Simulation summary

Task: estimate the DFT (r2SCAN) result for BaRh<sub>2</sub>Ge<sub>2</sub> in P2<sub>1</sub>/c.
Answer: bulk modulus B<sub>0</sub> 97 GPa